cesium hexafluorobromate in R-3m, I-on-Br substitution, 1 of 4 replaced / DFT (LDA) (remark: doubtful: it includes the strain energy of another functional's geometry) / substitution energy E_sub -2.90 eV
Sc3RuPt2(10-10) surface in P-3m1, film 3.9 angstroms in thickness / r²SCAN+SOC / electronic DOS in a window of about ±0.2 eV centered on the Fermi energy 0.632 states/eV per atom
CrRh3(311) surface in Pm-3m, film 4.5 angstroms in thickness / PBEsol+SOC (remark: doubtful) / total magnetic moment per atom 0.12 μB per atom
zinc germanium nitride(11-20) surface in R3m, film 4.8 angstroms in thickness / DFT-PBEsol / E_vac − E_CBM 5.12 eV
ZnTe in F-43m, (110) surface, 17.1 Å film / LAK / E_vac − E_CBM 3.15 eV [measured: ZnTe (F-43m): electron affinity 3.5 eV (300 K)]
tungsten monoboride in C2/c, Cd-on-W substitution, 1 of 14 replaced / DFT-PBEsol / substitution energy E_sub 3.55 eV
Mg2Pb3Se3TeS in Imm2 / TASK / electron effective mass m* 0.31 m0
ThCr2Si2-type SrCo2Si2(100) surface, film 5.8 angstroms in thickness / DFT-HSE06 / calculated band-gap energy 0.00 eV